Calculated properties

| compound | symmetry | system | functional | result | observed |
|---|---|---|---|---|---|
| Mn₁₁Pt₂₉ | R3̄m | - | r²SCAN | cell volume per atom 15.0 Å3/atom | - |
| CaAl₂O₄ | P2₁/m | - | r²SCAN | ρ 3.64 g cm⁻³; energy above the convex hull of competing phases -13 meV/atom; atomization energy per atom 6.27 eV atom⁻¹ | CaAl2O4 (P21/c): density = 2.98 g/cm³ |
| Cu₃SbTe₄ | I4̄2m | (2 1 1)-oriented surface | r2SCAN+rVV10 | specific surface energy 0.47 J m-2 | - |
| V₃W₂Re₂Os₂Al | I4/mmm | (1 0 2)-oriented surface | r²SCAN | work function φ 4.64 eV | - |
| MnSc₂O₄ | Fd3̄m | - | r2SCAN+U+rVV10 | cell volume per atom 12.2 Å3/atom | - |
| LaRu₂ZnP | P4/nmm | (1 1 1)-oriented surface | r²SCAN | specific surface energy 1.55 J m-2 | - |
| BaLaSbO | P4/nmm | - | r2SCAN+rVV10 | G-modulus 30 GPa; Young's modulus E 76 GPa | - |
| AgBe₂AlTe₄ | Pmn2₁ | carriers: holes | HSE06 | HSE06 hole effective mass along the lightest direction 0.26 m_e; HSE06-calculated hole mass mh along the highest-mass direction 0.91 m_e; assured hole density-of-states effective mass (HSE06) 0.46 m_e; hole Fermi surface complexity factor (HSE06) 1.0; assured p-type complexity factor at the HSE06 level 1.0; smallest HSE06-calculated vertical energy distance from the hole band to the next band near the VB edge 0.12 eV | - |